Computed values

La$_4$Cu (I4/m) by DFT-r2SCAN -> shear modulus 17 GPa, Young's modulus 42 GPa